Simulation summary

Q: What does r2SCAN+rVV10 shifted to the HSE06 gap give for monoclinic MnS6Br2 (No. 12)?
A: The direct absorption edge (α = 1 μm⁻¹) is 3.07 eV, the calculated E_onset − E_g is 0.25 eV, the direct absorption edge (α = 10 μm⁻¹) is 3.23 eV, the direct absorption coefficient at 589 nm is 0.00 per μm and the theoretical maximum power conversion efficiency of a 0.5 μm thick solar cell from direct absorption is 3.5 %.

Task: estimate the r²SCAN result for cubic Th(BH4)3 (No. 226).
Answer: V/N 11.8 Å³ per atom

Task: estimate the r²SCAN result for rhombohedral RaIrF6 (No. 148).
Answer: 5d-projected electron count per Ir site in the occupied bands 6.4, occupied Ir 5d band centre relative to the VBM -3.22 eV, 2p-projected electron count per F site in the occupied bands 5.6 and occupied F 2p band centre relative to the VBM -4.47 eV

Task: estimate the r²SCAN result for orthorhombic TmPt2Si (No. 62).
Answer: CIELAB lightness 76, CIE a* 0.00, CIELAB b* (+ yellow, − blue) 1 and chroma (C*_ab) 1

Q: What does HSE give for tetragonal YFeIrSi2 (No. 119)?
A: The calculated band-gap energy is 0.00 eV.

Task: estimate the r2SCAN+rVV10 result for tetragonal ZnAl2Te4 (No. 111).
Answer: V/N 30.2 Å³ per atom

Q: What does r2SCAN+rVV10 give for orthorhombic Bi2ZrS5 (No. 63)?
A: The V_zz at the Bi nucleus is -19.6 ×10²¹ V/m², the Bi quadrupolar asymmetry parameter η_Q is 0.73, the Bi NQCC (absolute value) is 200 MHz, the maximum bismuth nuclear quadrupole resonance (NQR) frequency is 31.8 MHz, the V_zz at the Zr nucleus is 7.41 ×10²¹ V/m² and the Zr quadrupolar asymmetry parameter η_Q is 0.84.

Task: estimate the r²SCAN result for trigonal BaCaPd2As2 (No. 164).
Answer: bulk modulus 70 GPa